When a Nb_Ti center in TiZrCa2Si2O10 in P-1 (in the growth that favours it most) is calculated with r²SCAN with HSE06 band edges (remark: further charges may be stable), the formation energy at the VBM for charge state +1 is -3.73 eV and the formation energy at the VBM for charge state 0 is 0.40 eV.
When interstitial O in CaSc2O4 in Fd-3m (in the growth that favours it most) is calculated with r²SCAN with HSE06 band edges (remark: further charges may be stable), the formation energy at the VBM for charge state +1 is 0.95 eV.
When a N_O center in SnTiCa2Si2O10 in P-1 (site 2i at 0.1 0.68 0.87, in the growth that favours it most) is calculated with r²SCAN with HSE06 band edges, the formation energy at the VBM for charge state +2 is -0.04 eV.
When an O_i center in kyawthuite (bismuth antimonate) (in the growth that favours it most) is calculated with r²SCAN with HSE06 band edges, the formation energy at the VBM for charge state +4 is 0.49 eV, the formation energy at the VBM for charge state +3 is 1.38 eV and the formation energy at the VBM for charge state +2 is 0.95 eV.
When a Pt_Ge center in zincblende GeSi (in the growth that favours it most) is calculated with r²SCAN with HSE06 band edges, the formation energy at the VBM for charge state 0 is 1.55 eV and the formation energy at the VBM for charge state -1 is 2.31 eV.
When an O_F center in CuSrSeF in P4/nmm (in the growth that favours it most) is calculated with r²SCAN with HSE06 band edges, the formation energy at the VBM for charge state 0 is 0.58 eV and the formation energy at the VBM for charge state -1 is 0.69 eV.
We ran r²SCAN with HSE06 band edges on Cl on O's site in cubic BaZrO3 in Pm-3m (in the growth that favours it most) (remark: further charges may be stable) and found that its formation energy at the VBM for charge state +1 is -1.56 eV.
We ran r²SCAN with HSE06 band edges on V on Mg's site in Mg2PN3 in Cmc21 (in the growth that favours it most) and found that its formation energy at the VBM for charge state +1 is -0.90 eV.
We ran r²SCAN with HSE06 band edges on a Hf_Zr center in orthorhombic-I zirconium(IV) oxide (in the growth that favours it most) (remark: further charges may be stable) and found that its formation energy at the VBM for charge state 0 is 0.05 eV.
When a F_O center in TiNb3O6 (titanium niobium oxide) in R-3 (site 18f at 0.08 0.24 0.17, in the growth that favours it most) is calculated with r²SCAN with HSE06 band edges (remark: further charges may be stable), the formation energy at the VBM for charge state +1 is -0.37 eV and the formation energy at the VBM for charge state 0 is 0.94 eV.
We ran r²SCAN with HSE06 band edges on a Ge_Bi center in Bi2GeO5 in Cmc21 (in the growth that favours it most) and found that its formation energy at the VBM for charge state +2 is -0.28 eV and its formation energy at the VBM for charge state +1 is -0.04 eV.
When a F_N center in Ba2BN2F in Pnma (site 4c at 0.31 0.25 0.74, in the growth that favours it most) is calculated with r²SCAN with HSE06 band edges, the formation energy at the VBM for charge state +2 is -0.40 eV and the formation energy at the VBM for charge state +1 is 0.85 eV.